A surface Hf atom (bonded to 6 O, and to F of the adsorbate; 1.5 Å below the adsorbate-free surface's top heavy atom) beside reacted MoF6 (split into F5MoO (with O from the slab, on Hf) and F (on Hf)) on monoclinic HfO₂(001) hydroxylated to 7.6 bridged OH groups/nm² (0.95 nm⁻² coverage) was studied in HSE06 ΔSCF on r2SCAN+rVV10 geometries (remark: its lab check passed, but had no case like this; other products may be lower; less sure for a transition metal in a compound), where its E_B(Hf 4f7/2) − E_B(substrate Hf 4f7/2) equals 0.60 eV.